Calculated properties

crystal; symmetry; case; theory; remark; result
third transition state of the W-O cleavage reaction in the aqueous etching of WO3 by H2SO4 (modeled with the WO2(OH)-OWO2OH cluster); -; "3 further explicit waters, etchant at 1 mol/L, its parts already together, a path on which the metal first binds the new group; at this point: W-O breaks"; ωB97M-V/SMD//B3LYP-D4; -; W-O Wiberg bond order (bond to the leaving group) 0.04
amorphous Ga-Zn-O with Ga:Zn = 5:1; -; "O atom (neighbours Ga at 1.85 Å (which has 4 O), Ga at 1.86 Å (3 O), Ga at 1.89 Å (4 O); 2.87 Å from the defect) at an O vacancy holding one H (charge 0; as H on metal; the missing O was bonded to 3 Ga; nearest metals Ga at 1.6 Å, Ga at 1.7 Å, Ga at 2.3 Å, Ga at 3.3 Å and Ga at 3.4 Å)"; LAK on r²SCAN geometries; "a learned potential made the glass; this form is never the stable one in HSE06"; "net s spin on the atom (in its PAW sphere) 0.005 electrons; net p spin on the atom (in its PAW sphere) 0.026 electrons"
amorphous In-Ga-O with In:Ga = 1:5; -; "In atom (bonded to 6 O; 3.82 Å from the defect) at an O vacancy with one H 2.8 Å away (charge -1; as H on metal; the missing O was bonded to 3 Ga; the metals nearest to the vacant site are Ga at 1.5 Å, Ga at 1.7 Å, Ga at 2.2 Å, Ga at 3.2 Å and Ga at 3.3 Å)"; LAK on r²SCAN geometries; "such values missed their lab check, which had only other elements; a learned potential made the glass; metals trap two of the electrons, and in HSE06 such forms are almost never as stable as charge +1"; quadrupole coupling C_Q of ¹¹⁵In 112 MHz
surface reaction CCHCHCC(a) → CHCHC(a) + C2(a) on (Sc,Si)-terminated ScSi(010) in the c < a < b axis convention; -; -; optB88-vdW//rev-vdW-DF2; the same calculation in rev-vdW-DF2 missed its lab check; activation barrier from the adsorbed reactant 0.95 eV
bare, unpassivated (001) surface of the C54 polymorph of TiSi2; -; "C atom (bonded to H and 2 C, and to Ti of the surface; one of 4 alike) of intact adsorbed HfCp(NMe2)3, adsorbed at a surface density of 0.64 × 10¹⁴ per cm²"; PBEsol ΔSCF on r²SCAN+rVV10 geometries; "not checked against measurements; the thin slab distorts; the surface is metastable, as it has a lower form; partly dissociated, with a bond stretched by over 18%; at best metastable, as a reacted form is lower"; core-level C 1s binding-energy shift (relative to C bonded to H, 2 C and Hf in gaseous HfCp(NMe2)3, after adding the adsorbate-free surface's work function) -1.53 eV
hydrolysis of the Si-Si bond in Si(SiH3)(OH)2-SiH3 (a cluster model of silicon) in aqueous solution; -; model with 2 extra explicit waters, reacting directly in pure water without forming an adduct; DLPNO-CCSD(T)/CBS//B3LYP-D4 plus ωB97M-V/SMD solvation; "this method missed its lab check; a lower path may exist"; "Gibbs energy barrier at 25 °C (largest rise from the reactants or any minimum reached first) 112.0 kJ/mol; log10 of the Eyring rate per bond in s⁻¹ (25 °C, in pure water) -6.8"
beta-silicon nitride; P6_3/m; Hf-Hf pair (Hf_Si–Hf_Si), charge -1, spin 1/2, about C1 symmetry, nucleus: Si with 4 N at 1.64 to 1.74 Å, 3.1 Å from the atom with the most spin; r²SCAN on HSE06 geometries; the isotropic part lacks core polarization; "isotropic ²⁹Si hyperfine coupling a -63.9 MHz; axial ²⁹Si hyperfine coupling b (A∥ = a + 2b) -3.23 MHz"
the gas-phase abstraction RuH2(PF3)4 + CH3 → RuH(PF3)4 + CH4; -; -; transition-state theory with Eckart tunneling on r²SCAN-D4//ωB97X-D3(BJ); "not checked against measurements; overstated, as the saddle lies below the reactants"; "log10 of the rate constant in cm³ molecule⁻¹ s⁻¹ (100 °C, high-pressure limit) -12.3; log10 of the rate constant in cm³ molecule⁻¹ s⁻¹ (200 °C, high-pressure limit) -12.4; log10 of the rate constant in cm³ molecule⁻¹ s⁻¹ (300 °C, high-pressure limit) -12.5; log10 of the rate constant in cm³ molecule⁻¹ s⁻¹ (400 °C, high-pressure limit) -12.5"
unpassivated germanium (100) in the p(2×2) tilted-dimer structure; -; "C atom (bonded to H, 2 C and Co; one of 5 alike) of intact adsorbed CoCp(CO)2, adsorbed at a surface density of 0.78 × 10¹⁴ per cm²"; PBEsol ΔSCF on r²SCAN+rVV10 geometries; "not checked against measurements; less sure, as electrons probably drifted into a level that the hole pulls down"; core-level C 1s binding-energy shift (relative to C bonded to H, 2 C and Co in gaseous CoCp(CO)2) -0.59 eV
amorphous In-Ga-Zn oxide (In:Ga:Zn = 2:3:1); -; "O atom (bonded to 1 In and 2 Ga; 3.44 Å from the defect) at an O vacancy (charge +2; the missing O was bonded to 1 In and 2 Ga; nearest metals Ga at 2.3 Å, Ga at 2.4 Å, In at 2.6 Å, Zn at 2.8 Å and Ga at 3.1 Å)"; DFT (r2SCAN); "such values missed their lab check; a learned potential made the glass; includes a lasting rearrangement of the glass"; "quadrupole coupling C_Q of ¹⁷O 5.65 MHz; field-gradient asymmetry η 0.60"
isolated slab with 6 metal-atom layers built from bulk P21/c Hf0.5Zr0.5O2 in the (111) orientation; -; alternating Hf and Zr layers, bare, 1 Sr and 1 V_O per 49 Å² cell with Sr substituted for Hf, dopants in the outermost cation layer; r²SCAN+rVV10; not checked against measurements; "mean change on doping in the bond vectors of cation layer 1 (counted from the face near the dopants) 0.51 Å; mean change on doping in the bond vectors of cation layer 2 (counted from the face near the dopants) 0.21 Å; mean change on doping in the bond vectors of cation layer 3 (counted from the face near the dopants) 0.04 Å; mean change on doping in the bond vectors of cation layer 4 (counted from the face near the dopants) 0.01 Å; mean change on doping in the bond vectors of cation layer 5 (counted from the face near the dopants) 0.00 Å; mean change on doping in the bond vectors of cation layer 6 (counted from the face near the dopants) 0.00 Å"
amorphous In-Zn-O with In:Zn = 5:1; -; In atom (bonded to 6 O at 2.09 to 2.33 Å), quenched, defect-free, sample ID 3; HSE06 on r²SCAN geometries; "such values missed their lab check, which had only other elements; a learned potential made the glass"; quadrupole coupling C_Q of ¹¹⁵In -253 MHz
In-Ga-Zn oxide (amorphous, 1:4:1 metal atomic ratio); -; "In atom (neighbours O at 2.12, 2.13, 2.18, 2.19, 2.25 and 2.43 Å; nearest metal Ga at 3.33 Å; 4.85 Å from the defect) at an O vacancy holding one H (charge 0; as H on metal; the missing O was bonded to 3 Ga and 1 Zn; nearest metals Ga at 1.7 Å, Ga at 1.9 Å, Ga at 2.5 Å, Zn at 2.7 Å and Ga at 3.6 Å)"; DFT (r2SCAN); "a learned potential made the glass; it may ionize in a larger cell; this form is never the stable one in HSE06"; "net s spin on the atom (in its PAW sphere) 0.008 electrons; net p spin on the atom (in its PAW sphere) 0.003 electrons; net d spin on the atom (in its PAW sphere) 0.001 electrons"
silicon (Si); -; S-Pt pair (S_Si–Pt_Si), charge 0, spin 1, about C3v symmetry, nucleus: Pt with 3 Si at 2.32 to 2.33 Å and 1 S at 2.42 Å, part of the defect and with the most spin; DD-PBE0 on HSE06 geometries; "the ground state is unsure; sensitive to the k-mesh"; net spin on the atom (in its Voronoi cell) 0.443 electrons
amorphous In-Zn-O with In:Zn = 2:1; -; O atom (bonded to 3 In and 1 Zn at 1.96 to 2.23 Å), quenched, defect-free, sample ID 5; DFT (r2SCAN); "such values missed their lab check; a learned potential made the glass"; "quadrupole coupling C_Q of ¹⁷O 2.89 MHz; field-gradient asymmetry η 0.46"
a-CaMgSi2O6; -; reaction Ca-O + HF → Ca-F + H-O of one molecule with one Ca-O bond, one representative 2.36 Å Ca–O bond, attacked Ca bonded to 6 O, leaving O bonded to 1 Si, 1 Mg and 1 Ca at 104° and 129° to the bond; r²SCAN+rVV10; "a learned potential made the glass; other bonds change too; the attacked bond doesn't fully break"; zero-point correction to the reaction energy (from the free gas and the empty glass) 0.10 eV
fluorinated wurtzite ZnO(10-10), with 11.9 F per nm²; -; band of the antisymmetric Zn-O stretch of O bonded to four Zn (8 modes per cell), 1.3 nm² surface cell; DFT (PBEsol); such values missed their lab check in r2SCAN+rVV10; harmonic wavenumber (intensity-weighted mean) 504 cm-1
perovskite BaZrO3 with 1 Mg and 1 W both substituting for Zr per 8 formula units; -; lowest-energy configuration found, zero stress, space group C2/m, pseudocubic axes with a ≤ b ≤ c; DFT (PBEsol); the same calculation in PBEsol on the r2SCAN+rVV10 structure missed its lab check; "optical permittivity along a 4.96; optical permittivity along b 4.96; optical permittivity along c 4.94"
V_O + 2 H near the a-HfO2/a-SiO2 interface; -; within non-crystalline HfO2, 1.2 Å from interface no. 1; hybrid DFT (HSE06); one site in one model; net spin moment (charge state +2) 0.00 μB
amorphous In-Ga-Zn oxide (In:Ga:Zn = 2:1:2); -; "O atom (bonded to 2 In and 1 Zn; 3.15 Å from the defect) at interstitial H (charge -1; as a hydroxyl; nearest metals Zn at 2.5 Å, In at 2.7 Å, In at 2.8 Å, In at 3.0 Å and Zn at 3.1 Å)"; LAK on r²SCAN geometries; "such values missed their lab check; a learned potential made the glass; metals trap two of the electrons, and in HSE06 such forms are almost never as stable as charge +1; includes a lasting rearrangement of the glass"; quadrupole coupling C_Q of ¹⁷O 3.91 MHz
amorphous In-Zn-O with In:Zn = 1:5; -; "Zn atom (bonded to 3 O; to 4 O without the defect; 3.49 Å from the defect) at interstitial H (charge -1; as a hydroxyl; nearest metals Zn at 2.2 Å, Zn at 2.3 Å, Zn at 2.4 Å, Zn at 2.4 Å and Zn at 2.5 Å)"; DFT (r2SCAN); "not checked against measurements; a learned potential made the glass; metals trap two of the electrons, and in HSE06 such forms are almost never as stable as charge +1; includes a lasting rearrangement of the glass; without the cell's charged background, about 0.2 eV higher per unit of positive charge; with the core hole its sign may differ"; "initial-state Zn 1s binding-energy shift (relative to its element's mean in the defect-free film) 0.61 eV; initial-state Zn 1s binding-energy shift (relative to the same atom without the defect) 0.04 eV"
polar orthorhombic (Pca21) ZrO2 with La on 6.25% of the cation sites and compensating vacancies on 1.56% of the O sites; -; clamped to the polar phase's (111) plane at -2% biaxial strain, in its own lowest orientation, one quasi-random Zr30La2O63 cell; DFT (LDA); not checked against measurements; computed band gap (counting any defect levels) 3.54 eV
alpha-quartz silica; -; Sc substitutional on Si; r²SCAN with HSE06 band edges; "a further charge may be stable; this method missed its lab check"; "highest stable charge 3 e; lowest stable charge -1 e"
first intermediate in the aqueous cleavage of the Si-O bond of Si(OSiH3)3-OSiH3 (a cluster model of SiO2) by HF with HCl; -; "3 further explicit waters, etchant at 1 mol/L, its parts already together, associative path; at this point: adduct"; B3LYP-D4/C-PCM; -; "Si-O distance (bond to the leaving group) 1.775 Å; Si-F distance (new bond) 1.751 Å; angle between the new bond and the bond to the leaving group 179 degrees"
[La(SO4)(H2O)8]⁺(aq) + SO4²⁻(aq) ⇌ [La(SO4)2(H2O)7]⁻(aq) + H2O; -; ligand, in any protonation state: sulfate; PBE0-D3(BJ)/SMD//B3LYP-D4 with 12 explicit outer waters; "the same calculation in ωB97M-V/SMD missed its lab check; the method's mean absolute error on like measurements is 3.3 log units"; log10 of the binding constant at 25 °C 3.5
the aqueous cleavage of the Ge-Si bond of Ge(OH)F2-SiH3 (a cluster model of SiGe) by F⁻; -; 3 further explicit waters, etchant at 1 mol/L, associative path; r²SCAN-D4/SMD//B3LYP-D4; "this method missed its lab check; ωB97M-V's barriers for Ge and SiGe are far above those from measured etch rates"; "Gibbs energy barrier at 25 °C (largest rise from the reactants or any minimum reached first) 141.2 kJ/mol; log10 of the Eyring rate per bond in s⁻¹ (25 °C, 1 mol/L of etchant) -11.9"
amorphous InGaZnO4 generated with a cooling rate of 3 K/ps; -; O atom (neighbours Ga at 1.93 Å (which has 4 O), In at 2.11 Å (5 O), In at 2.20 Å (5 O)), defect-free quenched configuration #6, spectral broadening 1 eV, measured ZnO peak used as the energy calibration standard; r²SCAN with half a core hole; "such values missed their lab check; a learned potential made the glass"; "onset of the O K-edge absorption (where the cross-section reaches 0.25 Mb) 531.10 eV; centroid of the O K-edge absorption (over 528 to 548 eV) 538.68 eV; peak energy of the O K-edge absorption (1st of 5 peaks) 532.6 eV; peak energy of the O K-edge absorption (2nd of 5 peaks) 535.0 eV; peak energy of the O K-edge absorption (3rd of 5 peaks) 537.7 eV; peak energy of the O K-edge absorption (4th of 5 peaks) 539.6 eV"
2H-tungsten disulfide; P6_3/mmc; S vacancy, total magnetization (μB): 0 for q = 0, 1 for q = -1; DFT (r2SCAN); this method missed its lab check; "transition level above valence band (0/-1) 0.89 eV; transition level below conduction band (0/-1) 0.20 eV"
bilayer of a-Hf0.5Zr0.5O2 on top of a-SiO2; -; "O atom (bonded to 1 H at 0.97 Å and 3 Hf at 2.15 to 2.35 Å; bonded to the added H; 4.4 Å into the amorphous Hf0.5Zr0.5O2 from the interface) at interstitial H (charge +1; 4.6 Å into the amorphous Hf0.5Zr0.5O2 from the interface) in a stack"; PBEsol ΔSCF on HSE06 geometries; "atoms' shifts narrowly missed their lab check; one small model of the interface"; "core-level O 1s binding-energy shift (relative to the mean line inside the amorphous Hf0.5Zr0.5O2 without the defect) 1.99 eV; initial-state part of the O 1s shift (relative to the mean line inside the amorphous Hf0.5Zr0.5O2 without the defect) 1.19 eV; final-state (screening) part of the O 1s shift (relative to the mean line inside the amorphous Hf0.5Zr0.5O2 without the defect) 0.80 eV"
gas-phase protolysis Co(tmeda)Cl2 + HN(CH3)2 → Co(N(CH3)2)(tmeda)Cl + HCl; -; tmeda: tetramethylethylenediamine; collision-limit rate theory on PW6B95-D3(BJ)//ωB97X-D3(BJ); "the same calculation in ωB97M-V missed its lab check on rates; no saddle was found, and the real rate may be far lower"; "log10 of an upper bound on the rate constant in cm³ molecule⁻¹ s⁻¹ (100 °C, high-pressure limit) -29.1; log10 of an upper bound on the rate constant in cm³ molecule⁻¹ s⁻¹ (200 °C, high-pressure limit) -25.2; log10 of an upper bound on the rate constant in cm³ molecule⁻¹ s⁻¹ (300 °C, high-pressure limit) -22.6; log10 of an upper bound on the rate constant in cm³ molecule⁻¹ s⁻¹ (400 °C, high-pressure limit) -20.8"
amorphous In-Ga-O with In:Ga = 2:1; -; "In atom (with a share of the trapped electrons; neighbours O at 2.17, 2.17, 2.24, 2.27 and 2.33 Å; H at 2.38 Å; nearest metal In at 3.09 Å; 1.96 Å from the defect) at an O vacancy holding one H (charge -1; as H on metal; the missing O was bonded to 2 In and 2 Ga; nearest metals In at 1.6 Å, In at 2.0 Å, Ga at 2.2 Å, Ga at 3.0 Å and Ga at 3.3 Å)"; DFT (r2SCAN); "such values missed their lab check, which had only other elements; a learned potential made the glass; it may ionize in a larger cell; metals trap two of the electrons, and in HSE06 such forms are almost never as stable as charge +1; includes a lasting rearrangement of the glass"; "quadrupole coupling C_Q of ¹¹⁵In 169 MHz; field-gradient asymmetry η 0.72"
a shorted capacitor of polar (Pca21) HfO2 (001) between Mo(110) electrodes; -; 8 cation planes thick, bcc Mo strained to fit the film, abrupt single-domain model, polarization counted from cubic fluorite, with 1/2 N added for each outermost cation at its top interface, polarized toward the top interface; r²SCAN+rVV10; not checked against measurements; "out-of-plane zero-field polarization of the structure in the film's middle (counted from cubic fluorite) 54.4 μC/cm²; electric displacement field in the film's middle 54.3 μC/cm²; out-of-plane strain in the film's middle (relative to the bulk at the same in-plane lattice) 0.0 %; mean out-of-plane polar cation-anion offset in the bulk 0.29 Å"